gaseous ScCp2(SiH3) was studied in PBE0-D3(BJ), where its shortest Sc-C bond length (center to ligand) equals 2.443 Å, its maximum centre–ligand Sc–C bond distance equals 2.456 Å, its interatomic distance between the central scandium atom and the silicon atom of the ligand equals 2.734 Å, its IAO partial charge of the central Sc atom equals 1.22 e and its QTAIM charge on the central Sc equals 1.75 e.
gaseous ScCp2H was studied in PBE0-D3(BJ), where its shortest Sc-C bond length (center to ligand) equals 2.450 Å, its maximum centre–ligand Sc–C bond distance equals 2.459 Å, its interatomic distance between the central scandium atom and the hydrogen atom of the ligand equals 1.828 Å, its IAO partial charge of the central Sc atom equals 1.23 e and its QTAIM charge on the central Sc equals 1.80 e.
Within ωB97X-D3(BJ), gaseous Sc(MeCp) (name: (methylcyclopentadienyl)scandium) is found to have a shortest distance from the central scandium atom to a ligand carbon atom of 2.393 Å and a maximum centre-to-ligand Sc–C distance of 2.480 Å.
gaseous ScCp2(NCO) was studied in PBE0-D3(BJ), where its shortest Sc-C bond length (center to ligand) equals 2.456 Å, its maximum centre–ligand Sc–C bond distance equals 2.470 Å, its interatomic distance between the central scandium atom and the nitrogen atom of the ligand equals 2.039 Å, its IAO partial charge of the central Sc atom equals 1.34 e and its QTAIM charge on the central Sc equals 1.90 e.
gaseous ScCp2 (name: bis(cyclopentadienyl)scandium) was studied in ωB97X-D3(BJ), where its shortest distance from the central scandium atom to a ligand carbon atom equals 2.402 Å, its maximum centre-to-ligand Sc–C distance equals 2.485 Å and its θ(Cp-Sc-Cp) equals 179 deg.
Within PBE0-D3(BJ), gaseous ScPh3 is found to have a shortest Sc-C bond length (center to ligand) of 2.140 Å, a maximum centre–ligand Sc–C bond distance of 2.191 Å, an IAO partial charge of the central Sc atom of 1.30 e and a QTAIM charge on the central Sc of 1.91 e.
gaseous ScCp2(vinyl) was studied in PBE0-D3(BJ), where its shortest Sc-C bond length (center to ligand) equals 2.221 Å, its maximum centre–ligand Sc–C bond distance equals 2.468 Å, its IAO partial charge of the central Sc atom equals 1.31 e and its QTAIM charge on the central Sc equals 1.84 e.
Within PBE0-D3(BJ), gaseous ScCp2(NEt2) is found to have a shortest Sc-C bond length (center to ligand) of 2.471 Å, a maximum centre–ligand Sc–C bond distance of 2.519 Å, an interatomic distance between the central scandium atom and the nitrogen atom of the ligand of 2.048 Å, an IAO partial charge of the central Sc atom of 1.29 e and a QTAIM charge on the central Sc of 1.85 e.